Crystal  Space group  Functional  Atomic volume [Å³ per atom]
SrSnS2  No. 11  PBEsol  26
Ca3Bi3As2PSe3  No. 8  r²SCAN  27
TiHfS4  C2/m  rev-vdW-DF2  20
MgSc4Ag5  No. 123  r²SCAN+D3(BJ)-ATM  19
BaCaCo2O5  No. 123  r²SCAN  12
Mg6AuZn  No. 139  PBEsol  20
ordered Cd0.25Zn0.625Hg0.125S0.25Te0.75  No. 38  Stillinger-Weber (force field)  28
Ga6P5As  No. 5  r²SCAN  21